First-principles data

AlBSb2 (P-4m2) / MACE-MPA-0 (machine-learned potential) (remark: doubtful: the cell and its end members may not have kept one structure) / formation energy referenced to the F-43m phases of BSb and AlSb 131.2 meV atom⁻¹
Al3BSb4 (P-43m) / MACE-MPA-0 (machine-learned potential) / formation energy referenced to the F-43m phases of BSb and AlSb 90.40 meV atom⁻¹